{"formula": "NiCo4Si10", "sg": "No. 139", "case": "Ir_Co (site 2 of 2), with 25% iridium", "xc": "PBEsol", "density of electronic states g(E) within roughly 0.4 eV on either side of the Fermi level [states/eV per atom]": 0.285}
{"formula": "Sn2Hg2Ag4SeS7", "sg": "No. 1", "xc": "HSE06", "remark": "doubtful: it includes the strain energy of another functional's geometry", "ΔH_mix relative to Ag2HgSnSe4 (Pmn21) and Ag2HgSnS4 (Pmn21) [meV/atom]": -0.310}
{"formula": "AlCd2AgO4(100)", "sg": "No. 121", "case": "7.6 Å thick", "xc": "PBEsol", "ionisation energy [eV]": 6.78}
{"formula": "RuNi4Ga5", "sg": "P4/mmm", "case": "(110) surface, 6.2 Å film", "xc": "r²SCAN-L", "workfunction [eV]": 4.71}
{"formula": "Cr3As", "sg": "Pm-3n", "case": "neutral H interstitial, 32-atom cell, from the pure elements", "xc": "OFR2", "remark": "doubtful: it includes the strain energy of another functional's geometry", "E_f [eV]": 0.84}
{"formula": "AlBa2Te4", "sg": "No. 11", "case": "neutral V_Ba (8-fold site), 28-atom supercell, elemental reference states", "xc": "LDA", "remark": "doubtful: it includes the strain energy of another functional's geometry", "E_f [eV]": 5.95}
{"formula": "SnSc3O(100)", "sg": "No. 127", "case": "12.3 Å thick", "xc": "MGGAC", "density of electronic states g(E) within roughly 0.2 eV on either side of the Fermi level [states/eV per atom]": 0.766}
{"formula": "RhCaSi(101)", "sg": "No. 129", "case": "14.0 Å thick", "xc": "HSE06", "workfunction [eV]": 4.27}
{"formula": "HfGe3O8", "sg": "No. 10", "case": "neutral V_Hf, 48-atom simulation cell", "xc": "r2SCAN", "average outward breathing displacement of the defect's nearest neighbours [Å]": 0.051, "maximum atomic displacement in the host lattice [Å]": 0.269}
{"formula": "WScMg2O6", "sg": "No. 146", "case": "Ca_Mg (site 2 of 2), on 1 of 8 sublattice sites", "xc": "PBEsol", "density of electronic states g(E) within roughly 0.4 eV on either side of the Fermi level [states/eV per atom]": 0.532}
{"formula": "RhInNa2O4", "sg": "No. 10", "case": "Ca_Na (site 1 of 2), on 1 of 8 sublattice sites", "xc": "r²SCAN+rVV10", "total spin magnetic moment of the cell [μB]": 1, "maximum site-projected spin moment [μB]": 0.739}
{"formula": "Ni4PdPt4Fe3", "sg": "No. 6", "xc": "PBEsol", "density of electronic states g(E) within roughly 0.4 eV on either side of the Fermi level [states/eV per atom]": 0.968, "DOS spin polarization near EF [%]": -52.27, "maximum site-projected spin moment [μB]": 3.120}
{"formula": "monoclinic As2Se3", "sg": "P21/c", "case": "Te substituting for Se (site 1 of 3), 1 in 24", "xc": "rev-vdW-DF2", "remark": "doubtful: it includes the strain energy of another functional's geometry", "substitutional energy [eV]": 0.38}
{"formula": "Al7Ag2Y3", "sg": "No. 12", "case": "Ni_Al (6-fold site), on 1 of 21 sublattice sites", "xc": "r²SCAN+rVV10", "remark": "doubtful: it includes the strain energy of another functional's geometry", "substitutional energy [eV]": 0.06}
{"formula": "Ba3Ta2O7", "sg": "I4/mmm", "case": "Y substituting for Ta, 1 in 4", "xc": "HSE06", "remark": "doubtful: it includes the strain energy of another functional's geometry", "substitutional energy [eV]": -3.25}
{"formula": "CrAgTe2(10-10)", "sg": "No. 166", "case": "3.4 Å thick", "xc": "r2SCAN", "average nearest-neighbor distance [Å]": 2.628, "slab thickness between the outermost nuclei [Å]": 4.226, "minimum distance between any two atoms [Å]": 2.597}